At the DFT-PBEsol level, Pt13Ni3 in Amm2 shows a lattice parameter a of 7.703 Å, a b of 7.685 Å and a unit-cell edge length c of 7.729 Å.
According to DFT (r2SCAN), a substitutional platinum impurity at the iridium site (4-fold site) in Mg2Ir5CuB2 in P4/mbm (1 out of 20) has a lattice parameter a of 9.354 Å, a unit-cell edge length c of 2.915 Å, a mean distance between the dopant and its 4 nearest neighbours of 2.282 Å and a relative change in volume per atom of 0.250 %.